First-principles data

Q: What does PBEsol give for TlCu7O4 [C2/m]?
A: The density is 6.988 g/cm³, the mean nearest-neighbour distance is 1.887 angstrom, the lattice parameter a is 6.175 angstrom, the cell length b is 5.953 angstrom, the c is 9.432 angstrom and the conventional unit cell angle β is 102.1 degrees.

Task: estimate the r2SCAN result for Ti<sub>3</sub>W<sub>2</sub>VN<sub>6</sub> [Amm2].
Answer: density 9.359 g/cm³, mean nearest-neighbour distance 2.108 angstrom, lattice parameter a 5.355 angstrom, cell length b 2.871 angstrom, c 14.92 angstrom and mean distance d<sub>avg</sub> of the 6 nearest atoms from the W site 2.127 angstrom

Task: estimate the PBEsol result for CsN3 [P4/mmm].
Answer: density 3.297 g/cm³, mean nearest-neighbour distance 1.699 angstrom, lattice parameter a 3.947 angstrom, c 5.657 angstrom and mean distance d<sub>avg</sub> of the 8 nearest atoms from the Cs site 3.238 angstrom
In the lab, CsN3 (I4/mcm) shows a density of 3.5 g/cm³ (approximate).

Task: estimate the PBEsol result for Li<sub>6</sub>Cl<sub>5</sub>I [Cmmm].
Answer: density 2.645 g/cm³, mean nearest-neighbour distance 2.509 angstrom, lattice parameter a 5.286 angstrom, cell length b 15.58 angstrom, c 5.271 angstrom and mean distance d<sub>avg</sub> of the 6 nearest atoms from the Li site 2.627 angstrom

Task: estimate the PBE result for Zn5S2SeTe2 [C2221].
Answer: density 4.942 g/cm³, mean nearest-neighbour distance 2.478 angstrom, lattice parameter a 5.822 angstrom, cell length b 28.76 angstrom and c 5.822 angstrom

Q: What does PBE give for In<sub>2</sub>AlAs<sub>3</sub> [P3m1]?
A: The density is 4.850 g/cm³, the mean nearest-neighbour distance is 2.574 angstrom, the lattice parameter a is 4.264 angstrom, the c is 10.46 angstrom and the mean distance d<sub>avg</sub> of the 4 nearest atoms from the As site is 2.615 angstrom.

Q: What does PBEsol give for anti-NiAs-type NbN?
A: The density is 8.367 g/cm³, the mean nearest-neighbour distance is 2.219 angstrom, the lattice parameter a is 2.903 angstrom, the c is 5.816 angstrom and the mean distance d<sub>avg</sub> of the 6 nearest atoms from the Nb site is 2.219 angstrom.
Measurements on it find a = 2.968, c = 5.549 Å (δ', anti-NiAs type, 298 K). Measurements on NbN (NaCl type, Fm-3m) find a density of 8.4 g/cm³.

Q: What does PBEsol give for InAgO [C2/m]?
A: The density is 7.362 g/cm³, the mean nearest-neighbour distance is 2.134 angstrom, the lattice parameter a is 5.962 angstrom, the cell length b is 7.623 angstrom, the c is 9.488 angstrom and the conventional unit cell angle β is 92.69 degrees.

Task: estimate the PBEsol result for spinel CuCr<sub>2</sub>Se<sub>4</sub> (ε_[001] = +1.6%, uniaxial).
Answer: density 5.980 g/cm³, mean nearest-neighbour distance 2.387 angstrom, min. Cu–1NN distance 2.349 angstrom, longest Cu–neighbour distance in the first coordination sphere 2.349 angstrom and mean lateral strain ε<sub>lat</sub> -0.546 %
In experiments on unstrained CuCr2Se4 (spinel, Fd-3m), the density is 5.818 g/cm³ (ceramic, X-ray density).

Q: What does PBEsol give for LiCuAl2 [Fm-3m]?
A: The density is 3.851 g/cm³, the mean nearest-neighbour distance is 2.593 angstrom, the lattice parameter a is 5.988 angstrom and the mean distance d<sub>avg</sub> of the 8 nearest atoms from the Cu site is 2.593 angstrom.

Task: estimate the r²SCAN+rVV10 result for GeSb<sub>2</sub>S<sub>4</sub> [R3m].
Answer: density 4.535 g/cm³, mean nearest-neighbour distance 2.640 angstrom, lattice parameter a 3.835 angstrom, c 38.34 angstrom and mean distance between the S site and its first-shell neighbors 2.784 angstrom

Task: estimate the PBE result for Co<sub>7</sub>Fe<sub>3</sub> [P3m1].
Answer: density 8.670 g/cm³, mean nearest-neighbour distance 2.474 angstrom, lattice parameter a 2.492 angstrom, c 20.66 angstrom and mean distance d<sub>avg</sub> of the 12 nearest atoms from the Fe site 2.522 angstrom